Simulation summary

Calculations on a defect pair of an O interstitial and Ti at the Zr position in monoclinic zirconium(IV) oxide (charge -1, spin 1/2, about C1 symmetry, nucleus: Zr with 8 O at 2.07 to 2.36 Å, 2.2 Å from the atom with the most spin) with PBEsol on HSE06 geometries (remark: this charge is never the stable one; the isotropic part lacks core polarization) yield a ⁹¹Zr anisotropic hyperfine coupling constant b (A∥ = a + 2b) of 0.37 MHz.